{"compound": "monoclinic ordered Ba₀.₇₅Sr₀.₂₅", "space_group": "P2/m", "method": "r²SCAN", "formation energy per atom [eV/atom]": -0.02}
{"compound": "tetragonal Zr₄MoAu₃", "space_group": "P4/mmm", "method": "r²SCAN", "DOS(E_F) (with SOC) [per eV per atom]": 0.82}
{"compound": "tetragonal CaPtP", "space_group": "I4₁md", "method": "r²SCAN", "PDOS(E_F) of calcium 3d orbitals per eV per atom of Ca": 0.17, "PDOS(E_F) of platinum 5d orbitals per eV per atom of Pt": 0.32, "PDOS(E_F) of phosphorus 3p orbitals per eV per atom of P": 0.45}
{"compound": "monoclinic CuPt₂S₄", "space_group": "P2/m", "method": "r2SCAN shifted to the HSE06 gap", "theoretical offset of the absorption onset above the band gap [eV]": 0.51, "E_onset (direct absorption, α = 10/μm) [eV]": 1.67, "direct contribution to the absorption coefficient at 589 nm [per μm]": 37, "ideal PCE at 0.5 μm absorber thickness (direct transitions only) [%]": 17.8}
{"compound": "monoclinic OsO(PO₄)", "space_group": "C2/c", "method": "r2SCAN shifted to the HSE06 gap", "refractive index at 589 nm normal to the bc plane": 2.45, "refractive index at 589 nm for light polarized along b": 2.47, "refractive index n in the crystallographic c direction at λ = 589 nm": 5.54}
{"compound": "orthorhombic C₁₆H₂₀S₂", "space_group": "C222₁", "method": "r2SCAN+rVV10", "average Bader volume of C [Å³]": 8.4, "average Bader volume of H [Å³]": 6.7, "average Bader volume of S [Å³]": 26.9}
{"compound": "monoclinic TlCrGeTe₃", "space_group": "P2₁/m", "method": "r2SCAN+rVV10", "zz component of the Ge electric-field-gradient tensor in its principal axis system [×10²¹ V/m²]": -5.34, "η_Q(Ge)": 0.04, "magnitude of e²qQ/h at the Ge site [MHz]": 25.3, "highest zero-field quadrupole resonance frequency of the Ge nuclei [MHz]": 4.22}
{"compound": "monoclinic Ag₆Zn₂Al", "space_group": "C2/c", "method": "r²SCAN", "d_NN(Ag–Zn) [Å]": 2.68, "d_NN(Ag–Al) [Å]": 2.72}
{"compound": "triclinic C₁₂H₃₂CuF₂N₄O₄", "space_group": "P1̄", "method": "r2SCAN+rVV10", "per-atom electron population of the occupied N(2p) states": 4.1, "DOS-weighted average of E − E_VBM over occupied N 2p states [eV]": -6.09, "per-atom electron population of the occupied H(1s) states": 0.6, "DOS-weighted average of E − E_VBM over occupied H 1s states [eV]": -6.45, "per-atom electron population of the occupied Cu(3d) states": 9.4, "DOS-weighted average of E − E_VBM over occupied Cu 3d states [eV]": -2.73}
{"compound": "orthorhombic HgZn(AsO₄)(OH)", "space_group": "Pnma", "method": "r2SCAN+SOC", "energy separation of the spin-split valence bands [meV]": 0.00, "spin-splitting coefficient α_VB [eV Å]": 0.00, "magnitude of the conduction-band spin splitting [meV]": 0.00, "linear spin-splitting coefficient of the conduction band [eV Å]": 0.00}
{"compound": "MnC6O6N2H6S2F6", "space_group": "P-1", "method": "r2SCAN+U+rVV10", "bulk-to-shear modulus ratio": 1.79, "speed of sound (longitudinal) [km/s]": 3.28, "v_t [km/s]": 1.85, "mean sound speed [km/s]": 2.06, "Debye temperature [K]": 271, "minimum lattice thermal conductivity κ_min [W/mK]": 0.76}
{"compound": "orthorhombic SrAgSn₂", "space_group": "Cmcm", "method": "r²SCAN", "remark": "elastically unstable", "density [g/cm3]": 6.69}
{"compound": "monoclinic ordered Cs₀.₅K₀.₅TlBr₂", "space_group": "P2/m", "method": "r2SCAN+SOC", "r2SCAN+SOC band gap [eV]": 3.10}
{"compound": "orthorhombic Am₂PN₄", "space_group": "Pnma", "method": "r²SCAN", "formation energy per atom [eV/atom]": -1.09}
{"compound": "monoclinic Ca₂Mg₃Cu₄", "space_group": "C2/m", "method": "r²SCAN", "optical absorption per unit volume of a small spherical particle in water between 400 and 700 nm [μm²/μm³]": 26, "optical absorption per unit volume of a small spherical particle in water between 700 and 1350 nm [μm²/μm³]": 3.1}
{"compound": "tetragonal PrRh₄B₄", "space_group": "P4₂/nmc", "method": "r²SCAN", "imaginary part of the dielectric constant due to interband transitions at 3 eV": 14, "imaginary part of the dielectric constant due to interband transitions at 5 eV": 9.6}
{"compound": "monoclinic Cu₂FeBr₆", "space_group": "C2/c", "method": "r2SCAN+U+rVV10", "avg. Bader charge (Cu) [e]": 0.68, "avg. Bader charge (Fe) [e]": 1.41, "avg. Bader charge (Br) [e]": -0.46}
{"compound": "tetragonal ordered Hf₀.₇₅Ti₀.₂₅Zn₃", "space_group": "P4/mmm", "method": "r²SCAN", "V/N [Å^3/atom]": 15.7}
{"compound": "monoclinic AsP", "space_group": "C2/m", "method": "r2SCAN+rVV10", "interband transition threshold [eV]": 1.76, "solar absorptivity of the opaque material [%]": 68, "visible light transmission (VLT) through a 10 nm film [%]": 52, "spectral extent of optical hyperbolicity [eV]": 0.00, "absorptive part ε_2 of the interband dielectric function averaged from 800 to 2500 nm": 0.10}
{"compound": "hexagonal CaPt₂In", "space_group": "P6₃/mmc", "method": "r²SCAN", "ħω_p [eV]": 4.98, "RMS Fermi velocity [×10⁵ m/s]": 6.92, "ρλ [×10⁻¹⁶ Ω m²]": 14.9, "minimum unscreened plasma frequency [eV]": 4.17, "ħω_p (max) [eV]": 5.34, "resistivity scaling figure of merit ρλ for the best axis [×10⁻¹⁶ Ω m²]": 13.4}
{"compound": "orthorhombic Co₂PdZn₈", "space_group": "Immm", "method": "r²SCAN", "magnitude of e²qQ/h at the Pd site [MHz]": 49.9, "highest zero-field quadrupole resonance frequency of the Pd nuclei [MHz]": 14.9}
{"compound": "MgMn2O4", "space_group": "Cc", "method": "r2SCAN+U", "energy above hull (E_hull) [meV/atom]": 18, "density [g/cm3]": 4.38}
{"compound": "SrLa2Pt", "space_group": "R3m", "method": "r²SCAN", "V/N [Å^3/atom]": 40.6}
{"compound": "MgNiAu2O6", "space_group": "C2/c", "method": "r2SCAN+U", "per-atom electron population of the occupied Ni(3d) states": 8.1, "centroid of the occupied Ni 3d PDOS (E_F = 0) [eV]": -3.23, "per-atom electron population of the occupied Au(5d) states": 8.6, "centroid of the occupied Au 5d PDOS (E_F = 0) [eV]": -4.42, "per-atom electron population of the occupied O(2p) states": 5.0, "centroid of the occupied O 2p PDOS (E_F = 0) [eV]": -3.29}